Pd2Si in P-62m, free-standing [2-1-10] nanowire (d = 0.87 nm), 27-atom Pd18Si9 repeat unit | RPBE on rescaled r²SCAN geometries (remark: this method missed its lab check on elements' work functions; partly reconstructed from the ideal cut) | Φ: 4.27 eV
SiGe:N (F-43m, [N] = 1.5×10²¹ cm⁻³, 6.25% of the Si sublattice), ordered-alloy model without spin-orbit coupling, periodic arrangement of neutral dopant atoms, undoped bulk r2SCAN cell dimensions | HSE06 on r²SCAN geometries (remark: not checked against measurements; unreliable, as the coarse k-mesh may polarize the carriers falsely; its carriers are neither clearly free nor bound) | E_v(minority spin) − E_v(majority spin): 0.012 eV
the aqueous cleavage of the Si-Si bond of SiF3-SiH2CH3 (a cluster model of carbon-doped silicon) by HF2⁻, 3 further explicit waters, etchant at 1 mol/L, associative path | DLPNO-CCSD(T)/CBS//B3LYP-D4 plus ωB97M-V/SMD solvation (remark: this method missed its lab check) | largest free energy barrier at 25 °C measured from the reactants or any preceding minimum: 94.1 kJ mol⁻¹ | base-10 logarithm of the per-bond Eyring rate in s⁻¹ at 25 °C and an etchant concentration of 1 mol L⁻¹: -3.7
beta-Ga2O3, substitutional C impurity at the O site neighboring a substitutional Ti impurity at the Ga site (C_O–Ti_Ga), charge 0, spin 1/2, on the Ga site with 6 O at a mean 2.00 Å and the O site with 3 Ga at a mean 1.87 Å, about Cs symmetry, nucleus: Ga with 3 O at 1.86 to 1.89 Å and 1 C at 1.89 Å, 1.89 Å from the atom with the most spin, mean of 2 alike | DD-PBE0 on HSE06 geometries (remark: this charge is never the stable one) | ⁶⁹Ga quadrupole coupling constant: -32.2 MHz | site spin magnetisation (Voronoi-cell integration): 0.007 electrons
barium-doped Hf0.5Zr0.5O2, monoclinic P21/c polymorph, 6.25% cation-site substitution, 3.12% of O sites vacant as compensation, polar-phase (111) in-plane lattice, ε_∥ = 0%, this phase in its lowest-energy epitaxial orientation, single quasirandom Hf15Zr15Ba2O62 supercell | r²SCAN+rVV10 | ρ: 7.663 g/cc | effective polar vibrational mode frequency: 301 1/cm
zinc blende GaAs, interstitial Mo diffusion, path: the lowest for long-range travel, charge 0 | HSE06 (remark: a change of spin could lower the barrier; the same calculation in r2SCAN missed its lab check) | activation volume for migration (positive when the barrier increases with pressure): 19.6 Å^3 | lowest slope of migration energy vs. tensile biaxial strain in the (001) plane among hop orientations: -118 meV/% | strain derivative of the migration barrier for biaxial strain in the (001) plane (tensile positive), maximum over orientations: -67 meV/% | (∂E_m/∂ε)_min over orientations, uniaxial stress along [110], tension positive: -73 meV/% | largest (most positive) strain coefficient of the migration energy among orientations, under uniaxial tension along [110]: -7 meV/%
GaMe3 adsorbed on AlN(0001), with three F for every four top Al atoms, coverage 1.00 per nm², reacted: split into GaC2H6 (on Al and F) and CH3 (on Al), 1 Ga-C bond opened | rev-vdW-DF2//r²SCAN+rVV10 (remark: not checked against measurements; the slab has an unscreened polarization field; other products may be lower) | E_ads for reactive adsorption from the gas phase (negative if exothermic): -2.44 eV
zero-bias junction of FE Hf0.5Zr0.5O2(001) (Pca2_1) with Ti-terminated TiN(111) on both sides, 8 cation planes thick, ordered alloy, rock-salt TiN strained to fit the film, abrupt single-domain model, polarization counted from cubic fluorite, with Nb in place of all the outermost cations and 1/2 O added for each outermost cation at its top interface, polarized toward the top interface | PBEsol on r²SCAN+rVV10 geometries (remark: the same calculation in HSE06 missed its lab check) | electron Schottky barrier height with polarization pointing away from the interface: 0.81 eV | electron Schottky barrier height with polarization pointing toward the interface: 1.14 eV | hole barrier Φ_h at the interface with negative bound polarization charge: 3.24 eV | hole barrier Φ_h at the interface with positive bound polarization charge: 2.91 eV
Nb at the coincidence interface of Cu(111) with N-terminated TiN(111), one solute atom per 0.66 nm², matched at 4:3 surface cells, rotated by 30°, TiN strained by -2.4% and -2.4% | PBEsol (remark: not checked against measurements; an idealized interface, with no sites tried inside the TiN; may depend strongly on the coverage; the two sides sheared, so it depends on the coverage) | lowest segregation energy, referenced to a substitutional site in bulk Cu (negative values favour segregation): -2.57 eV
bilayer of GaSe-type Ga2SeTe (Te-Ga-Ga-Se from the bottom) on GaSe-type Ga2SeTe (Se-Ga-Ga-Te from the bottom) sliding from AbbA BaaB to AbbA CbbC stacking, sites labeled bottom to top, uppercase for anions and lowercase for cations | rev-vdW-DF2 (remark: not checked against measurements; sensitive to the choice of valence shells) | interlayer binding energy (in AbbA BaaB stacking): 16.55 meV/Å² | E_barrier for interlayer sliding out of AbbA BaaB stacking: 21.04 meV per unit cell | sliding barrier per area (out of AbbA BaaB stacking): 1.560 meV/Å² | barrier to interlayer sliding starting from AbbA CbbC stacking: 13.72 meV per unit cell | peak interlayer shear stress (out of AbbA BaaB stacking): 317 MPa
substitutionally Si-doped Zn2SnO4 (P4122) (6.25% of Zn sites, 1.5×10²¹ cm⁻³), ordered neutral dopants, site CN = 4 (O neighbors), undoped-host lattice (r2SCAN), site sym. 2, w/o SOC | HSE06 on r²SCAN geometries (remark: this method missed its lab check; another form is close in energy, and other methods may prefer it) | Fermi level position above the VBM: 4.832 eV | doping-induced increase in optical bandgap: 1.607 eV | optical m* for n-type carriers: 0.564 m_0 | ω_p (unscreened): 2.75 eV
free-standing ZrO2 slab (parent phase: monoclinic P21/c, orientation: (111), cation layers: 6), unpassivated, 1 La on Zr sites plus 1 interstitial H per 49 Å² surface cell, dopants in the subsurface cation layer | r²SCAN+rVV10 (remark: not checked against measurements) | dopant formation energy with H2O and hexagonal La2O3 as sources and monoclinic ZrO2 as sink: -0.124 eV per La | dopant-induced shift in the vacuum-level step ΔE_vac (dopant side minus far side): 0.02 eV
α-cristobalite SiO2(101) with 4.9 single silanols per nm², band of the Si-O stretch of OH bonded to Si (mixed with the motion of the slab's own bonds; the higher in wavenumber of 2 such; 2 modes per cell) at the reacting site after the step O-H* + Mo(NtBu)2(NMe2)2 → O-Mo(NtBu)2(NMe2)* + HNMe2, 1.6 nm² cell | PBEsol (remark: such values missed their lab check in r2SCAN+rVV10; the product may have lower forms) | ω_harm (intensity-weighted mean): 948 1/cm
Ni(EtCp)2 adsorbed on Ni/Si-terminated NiSi(111) precovered with 3.9 CH3 per nm², supercell area of 1.54 nm² | RPBE//rev-vdW-DF2 (remark: the same calculation in rev-vdW-DF2 missed its lab check on clean surfaces) | binding energy to the surface (negative if bound): 0.36 eV | ΔE_ads relative to the clean surface (positive = weaker adsorption): 0.95 eV
Ti2CN in I41/amd, substitutional Sc impurity at the Ti site (Sc_Ti), ordered phase of the alloy | RPBE on r²SCAN geometries (remark: not checked against measurements) | heat of solution of scandium (references: bulk Sc and bulk Ti): 0.32 eV
alpha-Al2O3 in R-3c, Au on Al's site, charge +1, spin 1/2, about C1 symmetry, nucleus: Au with 6 O at 1.97 to 2.16 Å, part of the defect and with the most spin | HSE06 (remark: transition-metal guests' couplings missed their lab check; the orbital term is left out, and may be large) | isotropic part of the ¹⁹⁷Au hyperfine tensor: -106 MHz | ¹⁹⁷Au anisotropic hyperfine coupling b (A_∥ = a + 2b): 19.3 MHz
rutile SnO2 in P42/mnm, Ag on Sn's site, net spin 1 μB at charge 0 and 2 μB at charge -1 | HSE06 (remark: such energies were too low in their lab check) | vertical optical emission energy, conduction band to defect, charge 0 before capture: 0.54 eV | vertical electron photoionization energy of the defect in charge state -1: 2.23 eV | vertical photoluminescence energy for hole capture at charge -1: 0.63 eV | E_opt (vertical), hole photoionization to the valence band from charge 0: 2.32 eV
the second transition state in the aqueous cleavage of the Si-H bond of SiH-H on an edge of a ten-atom cage cut from silicon and capped with H, as on a (100) face (a cluster model of silicon) by HF2⁻ with NH4⁺, 3 further explicit waters, etchant at 1 mol/L, its parts already together, associative path; at this point: Si-H breaks and H transfer | ωB97M-V/SMD//B3LYP-D4 | Wiberg index of the scissile Si–H bond to the leaving group: 0.34 | IAO partial charge of the central Si: 0.61 e | IAO partial charge of the leaving hydrogen atom: -0.28 e
a-In–Ga–Zn–O with cation ratio In:Ga:Zn = 5:1:6, Zn atom (bonded to 4 O; 3.34 Å from the defect) at interstitial H (charge -1; as H on metal; nearest metals Zn at 1.7 Å, In at 1.9 Å, Zn at 2.2 Å, Zn at 3.3 Å and In at 3.5 Å) | HSE06 on r²SCAN geometries (remark: such values missed their lab check; a learned potential made the glass; usually not the lowest form at this charge) | ⁶⁷Zn quadrupole coupling constant (C_Q): 26.6 MHz
m-ZrO2, substitutional Hf impurity at the Zr site neighboring an O self-interstitial (Hf_Zr–O_i), charge +1, spin 1/2, about C1 symmetry, nucleus: O with 1 O at 1.37 Å, 2 Zr at 2.19 to 2.58 Å and 1 Hf at 2.81 Å, part of the defect and with the most spin | HSE06 (remark: this charge is never the stable one) | oxygen-17 hyperfine interaction tensor eigenvalue closest to zero: 57.3 MHz | ¹⁷O HFC principal value A_ii (second largest in magnitude): 59.2 MHz | oxygen-17 hyperfine interaction tensor eigenvalue farthest from zero: -252 MHz | core-polarization contribution to the ¹⁷O isotropic hyperfine coupling constant: 89.2 MHz
Al3Zr in I4/mmm, self-supporting film (orientation (101), thickness 1.22 nm), D0₂₃, 25 atomic layers, symmetric Al termination, cleaved 0.49 Å above the next Al plane | RPBE on rescaled r²SCAN geometries (remark: not checked against measurements) | formation energy per atom relative to the bulk compound at 0 K (chemical potential of excess atoms taken from aluminum metal): 0.298 eV/atom | E_excess/A_nominal at 0 K (surplus atoms vs. metallic Al): 1.65 J/m^2
bare Rh(111), C atom (bonded to H, 2 C and Co; one of 3 alike) of intact adsorbed CoCp2, coverage 1.01 per nm² | r²SCAN ΔSCF on r²SCAN+rVV10 geometries (remark: not checked against measurements; partly dissociated, with a bond stretched by over 18%; includes a rearrangement of the slab) | XPS chemical shift of C 1s vs. C bonded to 4 H in CH4(g) (adsorbate-free surface work function added): -1.31 eV | C 1s binding-energy shift excluding final-state relaxation, with the pre-adsorption surface work function added (reference: C bonded to 4 H in gas-phase CH4): 2.57 eV | final-state (FS) term of the C 1s CLS (ref. C bound to 4 H in CH4 gas, adsorbate-free surface WF added): -3.88 eV
RhAl in Pm-3m, vacancy-mediated Li diffusion, substituting for Rh, as a complex with a vacant Rh site | optB86b-vdW on r²SCAN geometries (remark: not checked against measurements) | binding energy of the solute–vacancy pair (positive values mean binding): 0.06 eV
polar Pca2₁ phase of ZrO2 with 3.12 cat.% Ba and 6.25 cat.% Ta, zero stress, single Zr29Ta2BaO64 SQS, homogeneous polarization switching via the tetragonal phase | r²SCAN+rVV10 (remark: not checked against measurements) | ferroelectric switching barrier: 44.3 meV per formula unit | energy of the switched state referenced to the as-built state, dopants staying on the same sites: -6.3 meV per formula unit | half the switched polarization along c: 53.7 μC cm⁻²